Simulation summary

With HSE03, we obtain for MnPtSe2S2 [Cm] (superlattice with 1/1 periodicity) a maximum local spin moment of 3.681 μB.
Calculations on W2Co5Ir5 [Pmma] (2 + 2 superlattice) with GGA-PBEsol (remark: doubtful) yield a maximum local spin moment of 0.786 μB.
With WC, we obtain for CeSeBr [P4/nmm] a maximum local spin moment of 0.956 μB.
With GGA-PBEsol, we obtain for the neodymium yttrium gallium antimonide NdYGa4Sb2 [P4/mmm] (superlattice with 2/2 periodicity) a maximum local spin moment of 3.033 μB.